Task: estimate the r2SCAN meta-GGA result for TiAl2Li2Si3O12 [#4].
Answer: average volume per atom 10.7 Å³ per atom

Q: What does r²SCAN+D4 give for Sb3AsI12Br8Cl24 [P-1]?
A: The magnetic moment is 0.00 μB/atom.